{"formula": "gas-phase conversion of SiBr₄ to PH₂SiBr₃ via protonolysis by PH₃ with release of HBr", "xc": "ωB97X-D3(BJ)", "Si-P distance (new bond in the first product) [Å]": 2.22, "Si-P Mayer bond order (new bond in the first product)": 1.12, "Hirshfeld charge on the Si in the first product [e]": 0.23, "H-Br distance (new bond in the second product) [Å]": 1.42, "H-Br Mayer bond order (new bond in the second product)": 0.99}